BaIn2SiSe6 (I422), (100) surface, against: water / r2SCAN+rVV10 / semilocal ionisation energy: 6.01 eV / semilocal electron affinity: 3.76 eV
Tl<sub>2</sub>ThTe<sub>3</sub> (#12), (001) face, another cut of the same face / r2SCAN+rVV10 (remark: may be polar) / surface energy: 0.6 J/m2
CaAu<sub>3</sub>Si (#129), H at an interstitial site (H<sub>i</sub>) / DFT-r2SCAN / binding energy of one added H atom: -0.38 eV / volume that one added H atom takes up: 3.5 Å³ / change of the cell's net moment with one H atom added: 0.00 μB
CsBiWO<sub>6</sub> (#74) / r2SCAN+U / net magnetic moment: 0.0 μB/atom
Ga<sub>2</sub>Si<sub>2</sub>O<sub>7</sub> (#15), H at an interstitial site (H<sub>i</sub>) / derived from HSE06, and from the study of a defect (r2SCAN, against HSE06's band edges) / formation energy of H⁺ at hydrogen's donor level: 2.37 eV
(NH4)6Tl3Mg8RuF27 (P1), (100) surface / DFT-r2SCAN (remark: may be polar) / surface energy: 0.7 J/m2
Be<sub>9</sub>C<sub>3</sub>N<sub>2</sub> (#71) / DFT-HSE06 / calculated band gap: 2.6 eV
TbGeSe<sub>3</sub> (#148) / r2SCAN+D4 (remark: 4f moments left out) / net magnetic moment: 0.0 μB/atom
Ti<sub>2</sub>NbWC<sub>4</sub> (#194) / DFT-r2SCAN / bulk modulus: 308 GPa
ordered Sc<sub>2</sub>Mg<sub>0.5</sub>Zn<sub>0.5</sub>Cu<sub>2</sub> (#83), (211) face / DFT-r2SCAN / surface energy: 1.3 J/m2
SbAs<sub>7</sub>O<sub>20</sub> (#1), (021) face / r2SCAN+rVV10 (remark: may be polar) / surface energy: 1.3 J/m2
ZrMnSi (#62) / DFT-r2SCAN / net magnetic moment: 0.0 μB/atom
ZnGa<sub>2</sub>SiN<sub>4</sub> (#31) / r2SCAN, without spin-orbit coupling, over all directions / mean electron effective mass: 0.27 m_e
Ni12Ge4BTe7 (R3m) / DFT-r2SCAN / volume: 19 Å³/atom
Y<sub>3</sub>Ni<sub>8</sub>Ge<sub>8</sub> (#123) / DFT-r2SCAN / net magnetic moment: 0.0 μB/atom
ScTe<sub>2</sub> (#205) / r2SCAN+rVV10 / density: 5.61 g/cm³ / energy above competing phases: 188 meV/atom / cohesive energy: 4.09 eV/atom / states at Fermi level: 0.98 per eV per atom
spinel MgIn<sub>2</sub>Se<sub>4</sub>, (100) face / r2SCAN+rVV10 (remark: may be polar) / surface energy: 0.7 J/m2
sarcopside-type Ni<sub>3</sub>(PO<sub>4</sub>)<sub>2</sub> (#14) / r2SCAN+U (remark: the magnetic order is undecided) / largest atomic moment: 1.72 μB / magnetisation: 0.17 T / lead of parallel spins over the best other order: -5 meV per magnetic atom
Zr<sub>6</sub>TlAl<sub>6</sub>C<sub>9</sub>Sb<sub>2</sub> (#164) / r2SCAN+rVV10 / calculated band gap: 0.0 eV
TlSc<sub>8</sub>Se<sub>3</sub>S<sub>9</sub> (#164), temperature: 300 / DFT-r2SCAN / share of the heat-carrying phonons' scattering that is by four-phonon collisions at 300 K by the Boltzmann equation in r2SCAN: 8.3 % / free path beyond which half of the heat is carried at 300 K by the Boltzmann equation in r2SCAN: 21.8 nm
BeSb<sub>2</sub> (#15), (11-1) face / r2SCAN+rVV10 / ionization energy: 4.6 eV
ordered In<sub>0.5</sub>Ga<sub>0.5</sub>N (#115) / DFT-r2SCAN / net magnetic moment: 0.0 μB/atom
Li<sub>7</sub>CuCo<sub>8</sub>C<sub>32</sub>O<sub>32</sub> (#215) / DFT-r2SCAN / volume: 17 Å³/atom
ordered CdTe<sub>0.5</sub>Se<sub>0.5</sub> (#65) / r2SCAN+rVV10 / calculated band gap: 1.1 eV